{"compound": "Os₂CeB₂", "space_group": "Fddd", "system": "(010) slab, B termination above CeOs₂", "method": "r2SCAN", "γ_surf [J/m2]": 2.17}
{"compound": "NiSnS₂O₈", "space_group": "C2/m", "system": "(001) slab, a half layer of Sn termination above O", "method": "r²SCAN+U", "γ_surf [J/m2]": 0.20}
{"compound": "V₃LaO₉", "space_group": "P2₁/m", "system": "Hᵢ center, in the growth environment that most promotes this defect", "method": "r²SCAN with HSE06 band edges", "formation energy with the Fermi level at midgap [eV]": -0.04}
{"compound": "AlGaZnO₄", "space_group": "Imma", "system": "Eu_{Zn} center", "method": "r²SCAN with HSE06 band edges", "donor level (+/0) above E_v [eV]": 3.65, "donor level (+/0) below E_c [eV]": 1.45}
{"compound": "orthorhombic-I ZrO₂", "space_group": "Pbca", "system": "Al_{Zr} center", "method": "DD-RSH-CAM", "double donor level (2+/+) above E_v [eV]": 1.73, "double donor level (2+/+) below E_c [eV]": 4.56, "transition level (+/-) above E_v [eV]": 2.28, "transition level (+/-) below E_c [eV]": 4.01}
{"compound": "orthorhombic SnSe", "space_group": "Pnma", "system": "Sb_{Sn} center, in the growth environment that most promotes this defect", "method": "r²SCAN+rVV10 with HSE06 band edges", "defect formation energy of the +1 charge state for E_F at the valence band edge [eV]": -0.26, "defect formation energy of the 0 charge state for E_F at the valence band edge [eV]": 0.78}
{"compound": "Nb₇LaO₁₂", "space_group": "P2₁/c", "system": "V_{Nb} center, 4e site (0.16, 0.13, 0.62)", "method": "r²SCAN with HSE06 band edges", "zero-phonon line for hole capture in charge state -2 [eV]": 0.84, "lattice relaxation energy for hole capture by the -2 charge state [eV]": 0.26, "average phonon energy for hole capture in charge state -2 [meV]": 52, "HR factor S, lower limit (h⁺ capture, charge state -2)": 4.9, "classical barrier for nonradiative hole capture in charge state -2 [eV]": 0.33, "photoluminescence peak energy for radiative recombination of a valence-band hole with the defect in charge state -2 [eV]": 0.58}
{"compound": "stannite SnMnCu₂Se₄", "system": "(103) slab, a half layer of Cu termination above Se and Mn, from the bulk band edges", "method": "r2SCAN", "ionisation energy [eV]": 5.40}
{"compound": "NiAgSbS₃", "space_group": "P2₁2₁2₁", "system": "Sn_{Sb} center", "method": "HSE06", "acceptor level (0/-) above E_v [eV]": 0.56, "acceptor level (0/-) below E_c [eV]": 1.16}
{"compound": "urusovite CuAlO₅As", "system": "(100) slab, Cu termination above O, from the bulk band edges", "method": "r2SCAN", "electron affinity χ [eV]": 5.93}
{"compound": "zinc-blende BAs", "system": "Mo hopping between interstitial positions, q = +1, unpaired electrons: 1", "method": "r2SCAN", "remark": "If the spin changes on the way, to 3 unpaired electrons, the barrier in r2SCAN could be as low as 3.10 eV; If the spin changes on the way, to 3 unpaired electrons, the barrier in HSE06 could be as low as 3.05 eV; this method missed its lab check", "migration barrier in all three dimensions [eV]": 3.33}
{"compound": "Ti₂ZrPb₃O₉", "space_group": "Pmm2", "system": "(100) slab, ZrTi₂O₆ termination above Pb₃O₃ and, on the other side, Pb₃O₃ termination above ZrTi₂O₆", "method": "r2SCAN", "average surface energy of the two slab faces [J/m2]": 0.81, "mean surface stress (f_xx + f_yy)/2 (tension positive) [N/m]": 1.6}